formula & symmetry & functional & remark & formation energy [eV atom⁻¹] \\
\hline
Y$_3$Tl$_3$ZrTe$_8$ & R$\bar{3}$m & PBEsol & - & -1.0 \\
aluminum monoselenide (AlSe) & R3m & PET-OMAD-S (machine-learned potential) & doubtful: it includes the strain energy of another functional's geometry & -0.7 \\